crystal, space group, theory, remark, result
Tl2PbPaBr8 (thallium lead protactinium bromide), "P2/m, monoclinic", r2SCAN+rVV10 shifted to the HSE06 gap, -, refractive index at long wavelengths 1.90; electronic permittivity 3.59; refractive index at 589 nm 1.94; birefringence at long wavelengths 0.143; birefringence at 589 nm 0.162; Abbe number 28
double perovskite Ca2CoO6W, -, r2SCAN+U shifted to the HSE06 gap, -, onset of direct absorption at 1 per μm 3.81 eV; calculated onset above band gap 0.22 eV; onset of direct absorption at 10 per μm 4.14 eV; direct absorption at 589 nm 0.00 per μm; efficiency of an ideal solar cell 0.5 μm thick by direct absorption 0.3 %
Nb5AlP2 (niobium aluminum phosphide), "I4/mcm, tetragonal", r²SCAN, -, bulk modulus 191 GPa
Ti-Nb-Sn compound TiNb2Sn, "Ama2, orthorhombic", r²SCAN, -, mean Bader basin volume (Ti) 12.1 Å³; mean Bader basin volume (Nb) 18.7 Å³; mean Bader basin volume (Sn) 24.2 Å³
TiNi6Ge (titanium nickel germanide), "P4/mmm, tetragonal", r²SCAN, -, nearest neighbours (Ni–Ge) 2.50 Å; nearest neighbours (Ni–Ni) 2.50 Å; nearest neighbours (Ti–Ni) 2.52 Å
C13H18N4O3S, P-1, r2SCAN+rVV10, -, mean Bader charge (C) 0.44 e; mean Bader charge (H) 0.13 e; mean Bader charge (O) -1.21 e; mean Bader charge (N) -1.08 e; mean Bader charge (S) -0.06 e
Cs2I5Sb, "I4mm, tetragonal", r2SCAN+rVV10, -, hole mass (in the ab plane) 1.1 m_e
CsNaCoCl4 (cesium sodium cobalt chloride), "P21/m, monoclinic", r2SCAN+U+rVV10, -, energy of formation -1.70 eV/atom
Tl2SmErS4, P2/m, r2SCAN+rVV10, 4f levels left out, energy above hull 4 meV/atom; density 6.82 g/cm³; formation energy with spin-orbit coupling -1.684 eV/atom
MoNiIr, Imm2, r²SCAN, -, unscreened plasma energy of free electrons 5.67 eV; least unscreened plasma energy over polarisations 3.78 eV; lowest plasmon 12.87 eV; plasmonic quality −ε1/ε2 at 633 nm 0.01; sunlight absorbed by an opaque piece 34 %; daylight through a 10 nm film 11 %
ordered Zr0.5Ti1.5Ge, "I4mm, tetragonal", r²SCAN, -, states at the Fermi level 0.55 per eV per atom
RbY2AgTe4 (rubidium yttrium silver telluride), "Cmcm, orthorhombic", r2SCAN+rVV10, -, energy above hull 19 meV/atom; cohesive energy 4.20 eV/atom; density 5.57 g/cm³; formation energy with spin-orbit coupling -1.351 eV/atom
Ba3MgO (barium magnesium oxide), "Pm-3m, cubic", r2SCAN+rVV10, -, energy of formation -1.16 eV/atom
GeO5Sc5, "C2/m, monoclinic", r²SCAN, -, density 3.94 g/cm³
AsSe4Sn, "C2/m, monoclinic", r2SCAN+rVV10, -, elastic constant (C11) 28.6 GPa; elastic constant (C12) 19.8 GPa; elastic constant (C13) 24.9 GPa; elastic constant (C22) 101 GPa; elastic constant (C23) 34.2 GPa; elastic constant (C33) 79.9 GPa
F3ORbV, "Pbam, orthorhombic", r2SCAN+U shifted to the HSE06 gap, -, onset of direct absorption at 1 per μm 4.38 eV; calculated onset above band gap 0.00 eV; onset of direct absorption at 10 per μm 5.77 eV; direct absorption at 589 nm 0.00 per μm; efficiency of an ideal solar cell 0.5 μm thick by direct absorption 0.0 %